Computed values

Li5TaO5 (C2/m), -0.8% uniaxial strain along [100]; DFT-PBE (remark: doubtful); orientationally averaged effective hole mass (harmonic average): 1.836 m_e
Sc3Y2Al3N8 (Cm), using the Sc3In2Al3N8 cell parameters; DFT-r2SCAN; orientationally averaged effective hole mass (harmonic average): 0.479 m_e
YScGa2O6 (P2_1/c), -3% biaxial (001) strain at constant perpendicular cell length; DFT (LDA); orientationally averaged effective hole mass (harmonic average): 1.116 m_e
Te2V2O9 (Fdd2), +1% biaxial strain in the (001) plane; DFT-PBE (remark: doubtful); orientationally averaged effective hole mass (harmonic average): 3.034 m_e
LiCaSb (P4/nmm); DFT-PBE; orientationally averaged effective hole mass (harmonic average): 0.274 m_e
InGa2AlO6 (R3); PBE+D3(BJ); orientationally averaged effective hole mass (harmonic average): 1.700 m_e
In3GaSe3S (P3m1), -0.5% (0001) biaxial strain; PBE+D3(BJ); orientationally averaged effective hole mass (harmonic average): 0.178 m_e; E_strain: 0.393 meV per atom; average in-plane stress (σ_xx + σ_yy)/2 (tensile > 0): -0.430 GPa
Li5PS4Cl2 (Amm2), -1% (001) biaxial strain; DFT-PBE; orientationally averaged effective hole mass (harmonic average): 1.362 m_e; E_strain: 0.788 meV per atom; average in-plane stress (σ_xx + σ_yy)/2 (tensile > 0): -0.674 GPa
matlockite-type BaFCl (P4/nmm), 0.5 GPa; rSCAN; orientationally averaged effective hole mass (harmonic average): 1.584 m_e
Sr2CaTi2O7 (I4mm), +0.75% biaxial strain in the (100) plane; DFT-PBE; orientationally averaged effective hole mass (harmonic average): 1.380 m_e; E_strain: 1.169 meV per atom; average in-plane stress (σ_xx + σ_yy)/2 (tensile > 0): 2.163 GPa
Na2TiMoO6 (R3), -3% (0001) biaxial strain; DFT-PBEsol (remark: doubtful); orientationally averaged effective hole mass (harmonic average): 2.250 m_e
hexagonal lanthanum oxide (P-3m1); DFT-PBEsol (remark: doubtful); orientationally averaged effective hole mass (harmonic average): 1.560 m_e